Calculations on a Cu$_{Al}$ center in cubic OsAl (Pm$\bar{3}$m) (element-rich limits at μ$_i$ = μ$_i$(pure element) or where a vacancy formation energy reaches zero, other compounds neglected) with r2SCAN (remark: not checked against measurements) yield a solution energy (Os-rich, Cu from bulk Cu) of 1.29 eV and a solution energy (Al-rich, Cu from bulk Cu) of 2.17 eV. With RPBE on r2SCAN geometries, we obtain for a Zn$_{Zr}$ center in cubic ZrC (Fm$\bar{3}$m) (element-rich limits at μ$_i$ = μ$_i$(pure element) or where a vacancy formation energy reaches zero, other compounds neglected) (remark: not checked against measurements) a solution energy (Zr-rich, Zn from bulk Zn) of 5.27 eV and a solution energy (C-rich, Zn from bulk Zn) of 4.39 eV. With r2SCAN, we obtain for a Si$_{Ru}$ center in tetragonal Ru$_2$Al$_3$ (I4/mmm) (remark: not checked against measurements; may not be converged with the cell's size) a solution energy (against bulk Si and bulk Ru) of 2.20 eV. Calculations on substitutional vanadium on the Ir site in cubic IrAl (Pm$\bar{3}$m) with PBEsol on r2SCAN geometries (remark: not checked against measurements) yield a solution energy (against bulk V and bulk Ir) of 1.36 eV.